First-principles data

CrNiRh (P2/m); r²SCAN; net magnetic moment μ: 0.00 μB/atom
LiMgAuSn (F$\bar{4}$3m); GGA-PBE; net magnetic moment μ: 0.00 μB/atom
ScCr$_2$Si$_6$ (C222); r²SCAN; net magnetic moment μ: 0.00 μB/atom
BaCaIrH5 (C2/m); r²SCAN; net magnetic moment μ: 0.00 μB/atom